First-principles data

With PET-OMat-S (machine-learned potential), we obtain for RhNiCu2 (Fm-3m) a lowest Γ-point phonon frequency excluding acoustic modes (imaginary reported as negative) of 157.1 1/cm.